Computed values

A (11-21) slab of Al9Co2La (space group P6/mmm, #191) (treated as non-magnetic) was studied in r2SCAN, where its surface energy per unit area equals 1.44 J/m2.
Within r2SCAN, a (130) slab of GaNO2Zn2 (space group Cmc2_1, #36) is found to have a surface energy per unit area of 1.37 J/m2.
Within r2SCAN+rVV10, a (001) slab of CsNO3 (space group Pnma, #62) is found to have a surface energy per unit area of 0.24 J/m2.
Within r2SCAN+rVV10, a (0001) slab of Nb5S8 (space group P312, #149) is found to have a surface energy per unit area of 0.23 J/m2.
Within r2SCAN+rVV10, the (100) surface of PbLu4Se3 (space group I4/mmm) is found to have a surface energy per unit area of 0.67 J/m2.
A (10-1) slab of Al3BN4 (space group Cm, #8) was studied in r2SCAN, where its surface energy per unit area equals 2.03 J/m2.
Within r2SCAN+rVV10, a (100) slab of Be3CdSe4 (space group Pna2_1, #33) is found to have a surface energy per unit area of 0.56 J/m2.
Within r2SCAN, the (311) surface of Sc2CoGa (space group Fm-3m) is found to have a surface energy per unit area of 1.86 J/m2.
The (100) surface of Li16Ca8Si7O28(O2)2 (space group I-42m) was studied in r2SCAN, where its surface energy per unit area equals 2.41 J/m2.
A (0001) slab of Hf5S13Sc2 (space group R3, #146) was studied in r2SCAN+rVV10, where its surface energy per unit area equals 0.34 J/m2.
Within r2SCAN+rVV10, a (010) slab of Be2SeTe (space group Pca2_1, #29) is found to have a surface energy per unit area of 0.59 J/m2.
Within r2SCAN, the (301) surface of Cu4Mg4NiO9 (space group Imm2) is found to have a surface energy per unit area of 0.95 J/m2.
Within r2SCAN, the (20-23) surface of AlTi4N3 (space group P63/mmc) is found to have a surface energy per unit area of 2.21 J/m2.
Within r2SCAN, a (130) slab of Ca8Ga12O27 (space group Cmm2, #35) is found to have a surface energy per unit area of 1.22 J/m2.
Within r2SCAN+rVV10, a (101) slab of Ge11HfS24 (space group P2, #3) is found to have a surface energy per unit area of 0.72 J/m2.
Within r2SCAN, a (110) slab of Bi2InMn3O11 (space group Pn-3, #201) is found to have a surface energy per unit area of 0.96 J/m2.
The (001) surface of Ca2Sn5Te8 (space group P4/mmm) was studied in r2SCAN, where its surface energy per unit area equals 0.13 J/m2.
The (100) surface of Ba16GdSc15O40 (space group Pm) was studied in r2SCAN, where its surface energy per unit area equals 0.93 J/m2.
A (12-32) slab of Co3MnSiV (space group R3m, #160) was studied in r2SCAN, where its surface energy per unit area equals 2.39 J/m2.
Within r2SCAN, a (101) slab of RbSn (space group I4_1/acd, #142) is found to have a surface energy per unit area of 0.23 J/m2.
Within r2SCAN, a (116) slab of F12GaLiMg4 (space group I4_1md, #109) is found to have a surface energy per unit area of 0.87 J/m2.
Within r2SCAN, a (210) slab of MoV (space group Pm-3m, #221) is found to have a surface energy per unit area of 3.17 J/m2.
The (10-11) surface of Bi3B4Br5 (space group R3) was studied in r2SCAN+rVV10 (remark: may be polar), where its surface energy per unit area equals 0.37 J/m2.
Within r2SCAN+rVV10, a (0001) slab of K4Sb6Te6Ti9 (space group R-3m, #166) is found to have a surface energy per unit area of 0.28 J/m2.
Within r2SCAN, a (11-20) slab of Al7CuZr4 (space group R-3m, #166) is found to have a surface energy per unit area of 1.90 J/m2.
Within r2SCAN+rVV10, a (111) slab of Cs2I6Sn double perovskite is found to have a surface energy per unit area of 0.14 J/m2.
A (100) slab of F4Li2Zn (space group P4_122, #91) was studied in r2SCAN, where its surface energy per unit area equals 0.70 J/m2.
A (001) slab of Ba8Ga3 (space group P-1, #2) was studied in PBEsol (remark: perhaps lowered by a distortion), where its surface energy per unit area equals 0.42 J/m2.
A (101) slab of AgS4SiTlZn (space group I-4, #82) was studied in r2SCAN+rVV10, where its surface energy per unit area equals 0.38 J/m2.
The (100) surface of MnAuSn (space group F-43m) was studied in r2SCAN, where its surface energy per unit area equals 1.04 J/m2.
Within r2SCAN, a (100) slab of Be3N10Si5Zn2 (space group I-4, #82) is found to have a surface energy per unit area of 3.34 J/m2.
Within r2SCAN, a (221) slab of Ba8O24Sb4Sn3 (space group Cmmm, #65) (remark: may be polar) is found to have a surface energy per unit area of 1.23 J/m2.